| crystal | space group | case | theory | remark | result |
|---|---|---|---|---|---|
| Ir | Fm-3m | off-center F_Ir paired with off-center O_Ir, 108-site supercell, r = 2.22 Å, lattice-site spacing 2.72 Å, no neighbours of the host in common, F with 3 Ir neighbours, O with 2 Ir neighbours | r2SCAN | this method missed its lab check on indium's pairs in Cu and Ag; may include binding to the vacancies beside the guests; the interaction reaches far, so further shells and periodic images may matter | binding energy (positive if they attract) 0.573 eV |
| bare hexagonal La2O3(0001) | - | ordered monolayer of the sulfonic acid C10H5F17O3S (R-SO3H → RSO3* + H*, R = 1H,1H,2H,2H-perfluorodecyl, H* on a surface anion), molecular coverage 2.99 nm⁻², 2 per periodic cell | rev-vdW-DF2 | this kind of calculation missed its lab check; such tilts were far too large; includes a rearrangement of the surface | mean tilt of the tails from the surface normal 40.5 degrees |